Calculated properties

According to DFT-r2SCAN, the calcium rhodium phosphide CaRhP [P213, no. 198] has a formation energy of -1.16 eV per atom.